When LaYSc₂O₆ (Cm, no. 8) is calculated with SevenNet-l3i5 (machine-learned potential) (remark: without LO-TO splitting), the highest zone-center phonon is 636 cm-1. We ran MACE-MPA-0 (machine-learned potential) on Ni2CuSn (Cmcm) (remark: without LO-TO splitting) and found that its highest zone-center phonon is 230 cm-1. We ran PET-OMAD-S+D3(BJ) (machine-learned potential) on BiSbSeTe₂ (R3m, no. 160) (remark: without LO-TO splitting) and found that its highest zone-center phonon is 170 cm-1. We ran GGA-PBE on ordered Mg₀.₂₅Cd₀.₇₅Se₀.₅Te₀.₅ (P3m1, no. 156) (remark: without LO-TO splitting) and found that its highest zone-center phonon is 270 cm-1.